Simulation summary

When GaLi2Sr (R-3m) is calculated with PET-OMat-S (machine-learned potential), the formation enthalpy is -0.19 eV atom⁻¹.

When TaAlO4 (P-4m2) is calculated with SevenNet-0 (machine-learned potential) (remark: without LO-TO splitting), the highest optical phonon frequency at Γ is 732 cm^-1.

We ran PBEsol on TaN (P6_3/mmc) (-4.5% biaxial strain parallel to (0001), zero out-of-plane strain) (remark: without LO-TO splitting) and found that its highest optical phonon frequency at Γ is 683 cm^-1.

When a 2D sheet of GeS is calculated with PET-OMat-S (machine-learned potential), the in-plane ⟨Y2D⟩ is 52.34 N/m.

When ErZn (Pm-3m) (on the lattice of LaZn) is calculated with PBEsol (remark: without LO-TO splitting), the highest optical phonon frequency at Γ is 106 cm^-1.

We ran r2SCAN on Ge2Sb2Se2Te3 (Cm) (+1.5% uniaxial strain along [100], other dimensions held) and found that its average nearest-neighbor distance is 2.710 Å, its shortest center-to-vertex distance in the Sb coordination polyhedron is 2.709 Å and its longest Sb bond length in the first coordination shell is 3.334 Å.

We ran LDA on Mg2CaSb2 (P-3m1) (biaxially strained by -1.2% in the (10-10) plane) and found that its calculated smallest valence-to-conduction band gap at the same k-point is 1.281 eV.

When a 2D sheet of InSe is calculated with HSE06@PBE, the electron affinity is 4.35 eV.

We ran PBEsol on SnC3O8 (C2) (remark: doubtful) and found that its directionally averaged hole effective mass (harmonic mean) is 3.549 m_e.

When AlIn5P4As2 (P3m1) (biaxially strained by -3% in the (0001) plane) is calculated with r2SCAN, the mean atomic volume is 24.6 Å^3/atom.

We ran PBE on VO2(B) (C2/m) (-0.8% biaxial strain in the (001) plane) and found that its longest O bond length in the first coordination shell is 2.099 Å and its out-of-plane strain ε⊥ for the (001) orientation is 0.854 %.

We ran PBEsol on AlIn7N8 (Cm) and found that its formation enthalpy is -0.15 eV atom⁻¹.

When TiBi2PbO6 (R3) is calculated with PW91, the calculated smallest valence-to-conduction band gap at the same k-point is 2.277 eV.

We ran PBEsol on B3P2As (I-4m2) and found that its softest optical mode frequency at q = 0 (negative if unstable) is 208.7 cm^-1.

We ran PET-OMat-S (machine-learned potential) on Mo5W3N8 (C2/m) and found that its Voigt–Reuss–Hill shear modulus is 219.8 GPa, its Young's modulus (Voigt–Reuss–Hill average) is 545.2 GPa, its Poisson's ratio (Hill) is 0.240, its longitudinal acoustic velocity (polycrystalline average) is 7.397 km/s, its polycrystalline transverse sound velocity is 4.326 km/s and its ΘD (elastic) is 660.7 K.

We ran MACE-MPA-0 (machine-learned potential) on CuLaSrO4 (I4mm) and found that its mean atomic volume is 13.5 Å^3/atom.